Calculated properties

1. BePtBr₆ (space group Cm): DFT-r2SCAN magnetization M 0.00 μB/atom
2. Ca₂Ni₁₇ (space group R3̄m): DFT-r2SCAN magnetization M 0.54 μB/atom
3. Si₈BC₆N (space group Pmn2₁): DFT-r2SCAN magnetization M 0.00 μB/atom
4. Na₂CdSnTe₄ (space group I4̄): r2SCAN+rVV10 magnetization M 0.00 μB/atom
5. AlWO₄ (space group C2/m): r2SCAN+rVV10 magnetization M 0.00 μB/atom
6. K₃HgInTeS₃ (space group P2₁/c): DFT-r2SCAN magnetization M 0.00 μB/atom
7. LaAgOTe (space group P4/nmm): r2SCAN+rVV10 magnetization M 0.00 μB/atom
8. La4Bi2MgO4 (space group I4/mmm): DFT-r2SCAN magnetization M 0.00 μB/atom
9. TlIn₂GaO₅ (space group P6₃/mmc): DFT-r2SCAN magnetization M 0.00 μB/atom
10. Li₁₇Zn₁₅N₁₆ (space group Cmm2): DFT-r2SCAN magnetization M 0.00 μB/atom
11. MgHfPd₂Zn (space group C2/m): DFT-r2SCAN magnetization M 0.00 μB/atom
12. CdZnInAlAs₂S₂ (space group P2₁): DFT-r2SCAN magnetization M 0.00 μB/atom
13. Sr₂Ag₂SeSF₂ (space group P4/nmm): r2SCAN+rVV10 magnetization M 0.00 μB/atom
14. Sr2RhTaO6 (space group P21/c): DFT-r2SCAN magnetization M 0.00 μB/atom
15. manganese mononitride (space group I4/mmm): DFT-r2SCAN magnetization M 0.00 μB/atom
16. Ru₁₁TcO₄₇Br (space group P1): optB86b-vdW magnetization M 0.00 μB/atom
17. Na₃CuAl₄O₈ (space group P1): DFT-r2SCAN magnetization M 0.00 μB/atom
18. Ca₆CoCr₅O₂₄ (space group I4̄m2): r2SCAN+U (remark: the magnetic order is undecided) magnetization M 0.03 μB/atom
19. Co2Pt6B (space group Fm-3m): DFT-r2SCAN magnetization M 0.00 μB/atom
20. Cu2CdGeO4 (space group C2/c): DFT-r2SCAN magnetization M 0.00 μB/atom
21. Cu3Sn4I (space group P-3m1): r2SCAN+rVV10 magnetization M 0.00 μB/atom
22. Sc₉ThN₁₀ (space group Cmmm): DFT-r2SCAN magnetization M 0.00 μB/atom
23. TiSnO₄ (space group Cmmm): DFT-HSE06 magnetization M 0.00 μB/atom
24. La₄CuAu₂As₈ (space group Cm): DFT-r2SCAN magnetization M 0.00 μB/atom